Q: What does PET-OMAD-S (machine-learned potential) give for V7Cu (Im-3m)?
A: The shear modulus (Hill average) is 40.40 GPa, the Young's modulus (Hill average) is 112.3 GPa, the elastic constant C11 is 227.1 GPa, the elastic constant C12 is 141.5 GPa, the elastic constant C44 is 38.87 GPa and the Poisson's ratio (Hill average) is 0.390.